Computed values

The (11-20) facet of rhombohedral indium gallium arsenide (In4GaAs5) (R3m) (film thickness 8.5 Å) was studied in GGA-PBEsol, where its average nearest-neighbor distance equals 2.567 Å, its film thickness (nucleus to nucleus) equals 7.082 Å and its shortest interatomic contact equals 2.430 Å.
The (111) surface of Co (Fm-3m) (10.1 Å film) was studied in GGA-PBE, where its average nearest-neighbor distance equals 2.447 Å, its film thickness (nucleus to nucleus) equals 8.039 Å and its shortest interatomic contact equals 2.437 Å.
The (110) surface of Heusler MnCo2Si (Fm-3m) (7.9 Å film) was studied in GGA-PBEsol, where its average nearest-neighbor distance equals 2.350 Å, its film thickness (nucleus to nucleus) equals 6.117 Å and its shortest interatomic contact equals 2.290 Å.
Within GGA-PBE, the (10-10) facet of hexagonal close-packed Zn (film thickness 9.2 Å) is found to have an average nearest-neighbor distance of 2.656 Å, a film thickness (nucleus to nucleus) of 7.391 Å and a shortest interatomic contact of 2.656 Å.
Within r2SCAN meta-GGA, the (001) facet of monoclinic indium gallium sulfide (InGaS3) (C2/m) (film thickness 14.0 Å) is found to have an average nearest-neighbor distance of 2.343 Å, a film thickness (nucleus to nucleus) of 13.30 Å and a shortest interatomic contact of 2.263 Å.
Within DFT-LDA, a 2D sheet of Mg4I3Br5 is found to have an average nearest-neighbor distance of 2.698 Å, a vertical distance between the top and bottom atoms of 3.531 Å, a length of lattice vector a of 7.773 Å, a cell parameter along the b axis of 13.39 Å, an average distance between I and its 3 nearest neighbours of 2.851 Å and an average distance between Br and its 3 nearest neighbours of 2.656 Å.
The (100) facet of tetragonal yttrium scandium indium nitride (YSc2InN4) (I-4m2) (film thickness 9.3 Å) was studied in GGA-PBEsol, where its average nearest-neighbor distance equals 2.211 Å, its film thickness (nucleus to nucleus) equals 7.140 Å and its shortest interatomic contact equals 2.140 Å.
Within GGA-PBEsol, the (100) facet of monoclinic Ti2GeSi3 (C2) (film thickness 6.3 Å) is found to have an average nearest-neighbor distance of 2.537 Å, a film thickness (nucleus to nucleus) of 4.426 Å and a shortest interatomic contact of 2.502 Å.
Within GGA-PBEsol, the (110) facet of tetragonal TiWNi2 intermetallic (P4/mmm) (film thickness 5.6 Å) is found to have an average nearest-neighbor distance of 2.546 Å, a film thickness (nucleus to nucleus) of 4.090 Å and a shortest interatomic contact of 2.503 Å.
Within GGA-PBE, the (11-20) facet of rhombohedral CoPdOSe (R3m) (film thickness 6.3 Å) is found to have an average nearest-neighbor distance of 1.994 Å, a film thickness (nucleus to nucleus) of 5.199 Å and a shortest interatomic contact of 1.797 Å.
Within GGA-PBEsol, a (100)-oriented slab of Pt2GeSi (~7 Å thick ({110} of the parent tetragonal lattice), outermost Ge replaced by Sn) is found to have an average nearest-neighbor distance of 2.466 Å, a vertical distance between the top and bottom atoms of 6.262 Å and a substituent–host nearest-neighbor distance in the film of 2.567 Å.
Within GGA-PBEsol, the (010) facet of monoclinic gold indium antimonide (Au3In2Sb) (C2/m) (film thickness 10.5 Å) is found to have an average nearest-neighbor distance of 2.832 Å, a film thickness (nucleus to nucleus) of 8.387 Å and a shortest interatomic contact of 2.808 Å.
Within r2SCAN meta-GGA, the (110) facet of half-Heusler PtYSb (film thickness 4.6 Å) is found to have an average nearest-neighbor distance of 2.678 Å, a film thickness (nucleus to nucleus) of 2.477 Å and a shortest interatomic contact of 2.624 Å.
Within GGA-PBEsol, the (001) facet of monoclinic cobalt niobium oxide (CoNbO4) (C2/m) (film thickness 12.2 Å) is found to have an average nearest-neighbor distance of 1.841 Å, a film thickness (nucleus to nucleus) of 10.49 Å and a shortest interatomic contact of 1.771 Å.
Within GGA-PBEsol, the (100) facet of orthorhombic Pd2GeSi (Pmn2_1) (film thickness 5.2 Å) is found to have an average nearest-neighbor distance of 2.409 Å, a film thickness (nucleus to nucleus) of 3.311 Å and a shortest interatomic contact of 2.368 Å.
The (100) facet of tetragonal LiAl3 intermetallic (I4/mmm) (film thickness 6.1 Å) was studied in GGA-PBE, where its average nearest-neighbor distance equals 2.786 Å, its film thickness (nucleus to nucleus) equals 4.444 Å and its shortest interatomic contact equals 2.715 Å.
The (010) facet of orthorhombic Ta2W2Mo intermetallic (Fmm2) (film thickness 9.1 Å) was studied in GGA-PBEsol, where its average nearest-neighbor distance equals 2.713 Å, its film thickness (nucleus to nucleus) equals 6.908 Å and its shortest interatomic contact equals 2.688 Å.
Within GGA-PBEsol, the (100) facet of tetragonal hafnium cobalt nickel silicide (HfCoNiSi2) (I-4m2) (film thickness 3.7 Å) is found to have an average nearest-neighbor distance of 2.239 Å, a film thickness (nucleus to nucleus) of 2.998 Å and a shortest interatomic contact of 2.187 Å.
The (010) facet of monoclinic MgAl5 intermetallic (C2/m) (film thickness 8.8 Å) was studied in GGA-PBEsol, where its average nearest-neighbor distance equals 2.758 Å, its film thickness (nucleus to nucleus) equals 7.431 Å and its shortest interatomic contact equals 2.707 Å.
A (110)-oriented slab of indium phosphide (InP) (ca. 8 Å thick, outermost phosphorus exchanged for arsenic) was studied in GGA-PBEsol, where its average nearest-neighbor distance equals 2.539 Å, its vertical distance between the top and bottom atoms equals 7.019 Å and its substituent–host nearest-neighbor distance in the film equals 2.590 Å.
The (010) surface of Sc4AlInN6 (Cmmm) (6.7 Å film) was studied in GGA-PBE, where its average nearest-neighbor distance equals 2.134 Å, its film thickness (nucleus to nucleus) equals 4.748 Å and its shortest interatomic contact equals 1.998 Å.
The (11-20) surface of WC-type NbN (P-6m2) (5.9 Å film) was studied in r2SCAN meta-GGA, where its average nearest-neighbor distance equals 2.115 Å, its film thickness (nucleus to nucleus) equals 4.230 Å and its shortest interatomic contact equals 2.053 Å.
Within GGA-PBE, the (110) surface of MnNi2Si (Fm-3m) (6.0 Å film) is found to have an average nearest-neighbor distance of 2.411 Å, a film thickness (nucleus to nucleus) of 4.426 Å and a shortest interatomic contact of 2.357 Å.
Within GGA-PBE, the (010) surface of Ca4PAsI2 (C2/m) (10.9 Å film) is found to have an average nearest-neighbor distance of 2.929 Å, a film thickness (nucleus to nucleus) of 8.828 Å and a shortest interatomic contact of 2.698 Å.
Within GGA-PBE, the (100) surface of Al3N2As (Imm2) (9.9 Å film) is found to have an average nearest-neighbor distance of 1.971 Å, a film thickness (nucleus to nucleus) of 9.834 Å and a shortest interatomic contact of 1.815 Å.
Within GGA-PBEsol, the (001) facet of tetragonal CoAl4 intermetallic (I4/m) (film thickness 7.5 Å) is found to have an average nearest-neighbor distance of 2.420 Å, a film thickness (nucleus to nucleus) of 6.833 Å and a shortest interatomic contact of 2.355 Å.
The (001) facet of monoclinic rhodium telluride (Rh3Te4) (C2/m) (film thickness 11.9 Å) was studied in GGA-PBEsol, where its average nearest-neighbor distance equals 2.578 Å, its film thickness (nucleus to nucleus) equals 10.95 Å and its shortest interatomic contact equals 2.547 Å.
The (001) facet of orthorhombic molybdenum cobalt boride (MoCo2B4) (Immm) (film thickness 18.6 Å) was studied in GGA-PBE, where its average nearest-neighbor distance equals 1.937 Å, its film thickness (nucleus to nucleus) equals 16.89 Å and its shortest interatomic contact equals 1.788 Å.
The (11-20) facet of rhombohedral AlInNSb (R3m) (film thickness 5.9 Å) was studied in GGA-PBE, where its average nearest-neighbor distance equals 2.122 Å, its film thickness (nucleus to nucleus) equals 4.990 Å and its shortest interatomic contact equals 1.802 Å.
The (100) surface of La3Ni2B2N3 (I4/mmm) (5.6 Å film) was studied in GGA-PBEsol, where its average nearest-neighbor distance equals 1.941 Å, its film thickness (nucleus to nucleus) equals 3.696 Å and its shortest interatomic contact equals 1.373 Å.
The (100) facet of tetragonal TaSiAs (P4/nmm) (film thickness 10.4 Å) was studied in r2SCAN meta-GGA, where its average nearest-neighbor distance equals 2.575 Å, its film thickness (nucleus to nucleus) equals 8.747 Å and its shortest interatomic contact equals 2.452 Å.
A 2D sheet of hexagonal GaTe (P6_3/mmc) (thickness of 2 layers) was studied in PBE+D3(BJ), where its average nearest-neighbor distance equals 2.564 Å, its vertical distance between the top and bottom atoms equals 13.36 Å and its mean interlayer distance equals 8.352 Å.